First-principles data

compound & case & functional & remark & result \\
\hline
α-cristobalite SiO$_{2}$(101) surface with 4.9 single silanol groups per nm² & band of the Ru-N stretch of NH bonded to N and Ru (one mode per cell) at the reacting site after the step O-Ru(EtCp)* + N2H4 → O-Ru(NHNH2)* + EtCpH (earlier: Ru(EtCp)(dmpd) binds at O-H and loses dmpd as Hdmpd; dmpd = 2,4-dimethylpentadienyl), simulation cell of 1.6 nm² & r2SCAN+rVV10 & not checked against measurements; the product may have lower forms; less sure, as it couples to atoms that were held & infrared band strength per cell for out-of-plane polarisation 2.0 km/mol \\
β-Si$_{3}$N$_{4}$(0001) with NH$_{2}$ and NH coverages of 6.0 and 6.0 nm⁻² & band of the scissor of NH2 bonded to Si (one mode per cell) at the reacting site after the step N-HfCl2(NH2)* + NH3 → N-HfCl(NH2)2* + HCl (earlier: HfCl4 binds at N-H and loses Cl as HCl, then NH3 replaces the grafted group's Cl with NH2, releasing HCl), simulation cell of 1.5 nm² & r2SCAN+rVV10 & not checked against measurements; the product may have lower forms & infrared band strength per cell for out-of-plane polarisation 22 km/mol \\
hydroxylated α-Al$_{2}$O$_{3}$(0001) with a bridging OH density of 15.3 nm⁻² & band of the bend of OH bonded to two Al (the highest in wavenumber of 3 such; one mode per cell) at the reacting site before the step O-SiMe3* + AlMe3 → O-AlMe2* + SiMe4 (earlier: SiMe3(NMe2) binds at O-H and loses NMe2 as HNMe2), simulation cell of 1.4 nm² & r2SCAN+rVV10 & not checked against measurements & infrared band strength per cell for out-of-plane polarisation 67 km/mol \\
Si(100)-(2×1), with one H on each dimer atom & band of the rock of CH3 bonded to C (mixed with the Hf-N stretch of N bonded to two C and Hf; rock of CH2 bonded to C and N; the lower in wavenumber of 2 such; one mode per cell) at the reacting site after the step Si-H* + Hf(NEt2)4 → Si-Hf(NEt2)3* + HNEt2, 1.2 nm² cell & PBEsol & not checked against measurements; the product may have lower forms & infrared band strength per cell for out-of-plane polarisation 0.0 km/mol \\
hydroxylated hexagonal La2O3(0001), with 10.0 OH per nm² & band of the symmetric C-H stretch of CH3 bonded to Si (3 modes per cell) at the reacting site after the step O-H* + SiMe3(NMe2) → O-SiMe3* + HNMe2, 1.2 nm² cell & PBEsol & not checked against measurements; one of several forms of this termination; the product may have lower forms; rough, from few k-points & infrared intensity per cell, sum of the two in-plane polarizations 23 km/mol \\
bare Ru(0001) & band of the bend of CH bonded to two C, Pt and Ru (mixed with the C-C stretch of CH bonded to two C, Pt and Ru; the 5th highest in wavenumber of 8 such; 2 modes per cell) at the reacting site after the step Pt(MeCp)Me3 → C9H15Pt* + H* (Pt(MeCp)Me3 dissociates at a C-H bond of the ring's methyl), 1.0 nm² cell & r2SCAN+rVV10 & not checked against measurements; the product may have lower forms & infrared band strength per cell for out-of-plane polarisation 3.2 km/mol \\
clean Mo(110) & band of the C-H stretch of CH2 bonded to two Mo and N (the lower in wavenumber of 2 such; one mode per cell) at the reacting site after the step NMe2* → MeN=CH2* + H* (earlier: NMe2 is adsorbed alone), simulation cell of 1.1 nm² & PBEsol & not checked against measurements; the product may have lower forms & infrared band strength per cell for out-of-plane polarisation 0.2 km/mol \\
a-InGaZnO$_{4}$ terminated by OH at an areal density of 6.9 nm⁻² & band of the In-O stretch of OH bonded to Ga and In (mixed with the skeletal bend at OH bonded to Ga and In; skeletal bend at Mo bonded to Cl and four O; one mode per cell) at the reacting site before the step O-H* + O-MoO2Cl* → (O)2MoO2* + HCl (earlier: MoO2Cl2 binds at O-H and loses Cl as HCl), simulation cell of 1.2 nm² & PBEsol & not checked against measurements; one small patch, and a learned potential made the glass; less sure, as it couples to atoms that were held & infrared band strength per cell for out-of-plane polarisation 10 km/mol \\
bare Ir(111) & band of the Ir-C stretch of CH2 bonded to C and Ir (one mode per cell) at the reacting site after the step ZnEt2 → ZnEt* + Et*, 1.0 nm² cell & r2SCAN+rVV10 & not checked against measurements; noisy force constants; the product may have lower forms & infrared band strength per cell for out-of-plane polarisation 0.2 km/mol \\
germanium (100)-(2×1) surface with one SH group and one hydrogen atom per dimer and the groups lined up on one side of the row & band of the Hf-N stretch of N bonded to two C and Hf (mixed with the rock of CH3 bonded to N; symmetric N-C stretch of CH3 bonded to N; 2 modes per cell) at the reacting site after the step S-H* + Hf(NMe2)4 → S-Hf(NMe2)3* + HNMe2, simulation cell of 1.3 nm² & r2SCAN+rVV10 & not checked against measurements; the product may have lower forms & infrared band strength per cell for out-of-plane polarisation 6.2 km/mol \\
clean Rh(111) & band of the C-O stretch of CO bonded to three Rh (one mode per cell) at the reacting site after the step Ni(CO)4 → Ni(CO)3* + CO*, simulation cell of 1.0 nm² & r2SCAN+rVV10 & not checked against measurements; the product may have lower forms & infrared band strength per cell for out-of-plane polarisation 41 km/mol \\
hydroxylated m-HfO$_{2}$(-111) surface (OH coverage: 2.3 nm⁻² terminal, 2.3 nm⁻² bridging) & band of the O-H stretch of OH bonded to Hf (one mode per cell) at the reacting site before the step O-H* + Si(nPr)Cl3 → O-Si(nPr)Cl2* + HCl, simulation cell of 1.3 nm² & PBEsol & not checked against measurements; rough, from few k-points & infrared intensity per cell, sum of the two in-plane polarizations 9.9 km/mol \\
zinc-blende ZnS(110), with one H2S for each top Zn, a third of them split into SH and H & band of the bend of SH bonded to three Zn (the lower in wavenumber of 2 such; one mode per cell) at the reacting site before the step S-H* + HfCl4 → S-HfCl3* + HCl, 1.2 nm² cell & PBEsol & not checked against measurements & infrared band strength per cell for out-of-plane polarisation 5.7 km/mol \\
hydroxylated w-ZnO(0001) with a bridging OH density of 5.6 nm⁻² & band of the O-H stretch of OH bonded to Zn (one mode per cell) at the reacting site after the step O-H* + HfCl4 → O-HfCl3* + HCl, simulation cell of 1.1 nm² & r2SCAN+rVV10 & not checked against measurements; the slab has an unscreened polarization field; the product may have lower forms & infrared band strength per cell for out-of-plane polarisation 2.9 km/mol \\